Simulation summary

Q: What does DFT-PBE give for Cr3BC2 in P6_3mc?
A: The magnetic moment is 0.0 μB per atom.

Task: estimate the revPBE result for Fe4Co3Pt in P4/mmm.
Answer: magnetic moment 2.1 μB per atom